t-zirconia, biaxially strained by -1.2% in the (001) plane / CHGNet 0.3.0 (machine-learned potential) / ΔE vs. the undeformed cell: 4.114 meV/atom / average in-plane stress (tensile positive): -5.018 GPa
Sn5SiGe6 [P31m], biaxially strained by -1% in the (0001) plane / PW91 / ΔE vs. the undeformed cell: 1.848 meV/atom / average in-plane stress (tensile positive): -1.136 GPa
GaIn3P2As2 [Cm], uniaxial [010] strain of -1% / MACE-MPA-0 (machine-learned potential) / ΔE vs. the undeformed cell: 0.601 meV/atom / uniaxial tensile stress (negative in compression): -0.725 GPa
Sn5SbAs6 [Cm], -1% biaxial strain in the (100) plane / vdW-DF-cx (remark: doubtful: it includes the strain energy of another functional's geometry) / ΔE vs. the undeformed cell: -2.477 meV/atom
14H-silicon carbide, +3% biaxial strain parallel to (0001), zero out-of-plane strain / PET-OMat-S (machine-learned potential) / ΔE vs. the undeformed cell: 31.43 meV/atom / average in-plane stress (tensile positive): 14.90 GPa
Ge2ZrTiO6 [R3m], uniaxial [0001] strain of -1.2% / SevenNet-0 (machine-learned potential) / ΔE vs. the undeformed cell: 0.579 meV/atom / uniaxial tensile stress (negative in compression): -1.131 GPa
SiGe [P21/m], biaxially strained by -2% in the (001) plane / GFN1-xTB (tight binding) / ΔE vs. the undeformed cell: 8.898 meV/atom / average in-plane stress (tensile positive): -3.095 GPa
Ni2PtIrSi4 [Pm], biaxially strained by +2.4% in the (100) plane / MACE-MPA-0 (machine-learned potential) / ΔE vs. the undeformed cell: 12.59 meV/atom / average in-plane stress (tensile positive): 6.003 GPa
Co3Pt2Fe2 [I4/mmm], biaxially strained by -1.5% in the (100) plane / MACE-MPA-0 (machine-learned potential) / ΔE vs. the undeformed cell: 7.086 meV/atom / average in-plane stress (tensile positive): -5.966 GPa
NbSe2, sheet, +2% uniaxial strain along a shortest lattice vector, other dimensions held / PET-OMAD-S (machine-learned potential) / ΔE vs. the undeformed cell: 2.833 meV/atom / σ2D (uniaxial, tensile positive): 1.315 N/m
Ag3Zn3CdSn [Pmm2], +1.6% biaxial strain in the (100) plane, other dimensions held / DFT (PBEsol) (remark: doubtful) / ΔE vs. the undeformed cell: 5.523 meV/atom
Mo2W5 [C2/m], biaxially strained by -1.6% in the (010) plane / MACE-MPA-0 (machine-learned potential) / ΔE vs. the undeformed cell: 14.93 meV/atom / average in-plane stress (tensile positive): -9.745 GPa
Ti3ZnLa2O10 [I-4m2], biaxially strained by -0.8% in the (110) plane / DFT (PBE) / ΔE vs. the undeformed cell: 1.377 meV/atom / average in-plane stress (tensile positive): -1.942 GPa
Heusler MgNi2In [Fm-3m], -1.5% biaxial strain in the (001) plane / MACE-MPA-0 (machine-learned potential) / ΔE vs. the undeformed cell: 1.697 meV/atom / average in-plane stress (tensile positive): -1.170 GPa
α-lithium aluminate [R-3m], uniaxial [0001] strain of -1.5% / DFT (PBEsol) / ΔE vs. the undeformed cell: 1.335 meV/atom / uniaxial tensile stress (negative in compression): -3.635 GPa
Nb3CN2 [P-6m2], biaxially strained by -4.5% in the (0001) plane / PET-OMat-S (machine-learned potential) / ΔE vs. the undeformed cell: 98.08 meV/atom / average in-plane stress (tensile positive): -33.45 GPa